First-principles data

Formula	Space group	System	Method	Remark	Result
ScSbSe2Te	R3m	-	PBE+D3(BJ)	doubtful: the gap is so narrow that the bands may be inverted	electron band mass 0.77 mₑ
Ga2In2NAs3	Pm	under biaxial strain of +1% in the (100) plane	DFT (LDA)	-	V/N 21.7 Å3/atom